Computed values

Ti2Ga (space group P-62m) | DFT (r2SCAN) | calculated E_g: 0.0 eV
AuScS2 (space group R-3m, #166), lattice fixed to that of AuAlS2 | SG4 | calculated E_g: 0.3 eV
Ga2Al2N3As (space group Cmm2, #35) | M06-2X | calculated E_g: 2.7 eV
zinc-blende CdSe, biaxial ε_∥ = -1.5%, (111) plane | hybrid DFT (HSE06) | calculated E_g: 1.5 eV; vs experiment: unstrained CdSe (zincblende, F-43m): band gap 1.7 eV (300 K)
TlGa2Al3As6 (space group P3m1, #156) | HISS | calculated E_g: 1.2 eV
KCu3O2 (space group P2, #3) | DFT (r2SCAN) | calculated E_g: 1.2 eV
YRuRhAs2 (space group I-4m2, #119) | DFT (r2SCAN) | calculated E_g: 0.0 eV
Mg3ZnS3Te (space group Pm, #6) | hybrid DFT (HSE06) | calculated E_g: 2.9 eV
Mg2In2O5 (space group R3m, #160) | DD-r²SCANH | calculated E_g: 4.1 eV
chalcopyrite ZnSnN2, under 2.5 GPa | r²SCAN+D3(BJ)-ATM | calculated E_g: 0.5 eV
Cd2YAsO6 (space group R3, #146) | QSGW | calculated E_g: 4.5 eV
SrVF6 (space group R-3m, #166) | hybrid DFT (HSE06) | calculated E_g: 3.3 eV
Na3As-type Na3Sb, under 4 GPa | TPSSh | calculated E_g: 1.5 eV; vs experiment: Na3Sb (hexagonal, Na3As type, P63/mmc): band gap 1.1 eV (n-type)
ScMoN3 (space group Cmcm, #63) | PBEsol+SOC | calculated E_g: 0.3 eV
RbLiZnF6 (space group P312, #149) | HISS (remark: doubtful: a missing or small moment may come from starting with too little spin, or none) | calculated E_g: 0.0 eV
Hg2CdSeTe2 (space group Cm, #8) | hybrid DFT (HSE06) | calculated E_g: 0.3 eV